Calculated properties

| crystal | symmetry | case | theory | remark | magnetization M [μB per atom] |
|---|---|---|---|---|---|
| Cs4CuVF8 | I4/mcm | - | PBE+U | - | 0.27 |
| manganese phosphorus triselenide | C2/m | - | rev-vdW-DF2 | - | 0.91 |
| iron oxychloride | - | two-dimensional (2D) nanosheet | PBEsol | not the ground state | 1.31 |
| TaVCr2Co2 | Amm2 | - | PBE | - | 0.00 |
| FeCoTe2 | Imm2 | -1.2% biaxial strain parallel to (001) | PBEsol | - | 0.38 |
| TlCrF3 | Pm-3m | - | PBEsol | - | 0.80 |
| ZnMnTe2 | Pmmm | +2.25% biaxial strain parallel to (010) | LDA | - | 0.00 |
| Fe6GaSn | P4/mmm | pressurized to 5 GPa | PBE | - | 1.67 |
| NaFeGeO4 | P213 | - | r²SCAN | - | 0.00 |
| β-chromium phosphate | - | -1.5% biaxial strain parallel to (001) | r²SCAN | not the ground state | 0.50 |
| EuCo2Al9 | P6/mmm | - | r²SCAN | - | 0.59 |
| Mn2PSbS6 | - | two-dimensional (2D) nanosheet, at the lattice parameters of Mn2PAsS6 | PBE | - | 0.40 |
| zirconium cobalt hydride | Cmcm | +2.25% shear deformation between [001] and [010] | PBE | - | 0.15 |
| VMn2AlO6 | R3 | - | BLYP | not the ground state | 1.00 |
| ordered CoS0.5Se0.5 | C222 | at the lattice parameters of Fe2SSe | PBE | - | 0.00 |
| Mn2CoNiGe2 | P-6m2 | -0.5% biaxial strain parallel to (0001) | PBEsol | - | 0.90 |
| MoMnB4 | Pmmm | - | PBEsol | - | 0.00 |
| Mo2VReS8 | P-6m2 | +2% biaxial strain in the (0001) plane | r²SCAN+rVV10 | - | 0.13 |
| Cr3AgN | P-4m2 | - | PBE | - | 0.00 |
| FeZnTi2O6 | P1 | - | PBE+U | - | 0.40 |
| VFeSb | F-43m | on the lattice of NbFeSb | r²SCAN | - | 0.00 |
| TbNi4Si | Cmmm | -1% biaxial strain parallel to (001) | PBE | - | 1.02 |
| FeSnS3 | R3m | - | r²SCAN+rVV10 | not the ground state | 0.30 |
| Ba3RuMnO7 | I4mm | - | PBE+U | - | 0.53 |